RPBE gives Σ3 (112)[1-10] symmetric tilt grain boundary of CsCl-structured NiAl with substitutional W on Ni sites (solute coverage 1.24 atoms/nm²) (remark: not checked against measurements) a segregation energy at the most favorable site relative to the corresponding bulk NiAl site, negative if segregating of -0.40 eV.